Simulation summary

With B3LYP-D4/C-PCM with no outer waters, we obtain for the [Cu(C₁₀H₁₂N₂O₈)(H₂O)]³⁻ anion in water (distorted trigonal bipyramidal, singlet, ligand bound by 2 amine N and 2 carboxyl O; ligand, in any protonation state: ethylenediaminetetraacetate) a shortest bond length from Cu to the ligand's carboxyl O of 2.155 Å, a longest bond length from Cu to the ligand's carboxyl O of 2.370 Å, a shortest bond length from Cu to the ligand's amine N of 2.219 Å, a longest bond length from Cu to the ligand's amine N of 2.333 Å and a bond length from Cu to water of 2.157 Å.